{"formula": "gaseous SnClBr", "case": "name: bromochlorotin", "xc": "ωB97M-V//ωB97X-D3(BJ)", "Br 4p component of the MO emptied upon vertical ionization [%]": 36, "Sn 5s component of the MO emptied upon vertical ionization [%]": 25, "Cl 3p component of the MO emptied upon vertical ionization [%]": 20, "Sn 5p component of the MO emptied upon vertical ionization [%]": 17, "root-mean-square radius of the orbital emptied on vertical ionisation [Å]": 2.2}
{"formula": "bare W(110)", "case": "ordered monolayer of the phosphonic acid C6H7O3P (R-PO(OH)2 → RPO3* + H2, R = phenyl), 4.72 molecules per nm², 2 per cell", "xc": "rev-vdW-DF2", "remark": "not checked against measurements", "energy of reaction per attached molecule starting from the unfunctionalised substrate and the gas (negative if downhill) [eV]": -3.75, "grafting energy per unit area from the vapour onto the ungrafted surface (negative = favourable) [eV/nm²]": -17.7, "bare-surface work function Φ0 [eV]": 5.07}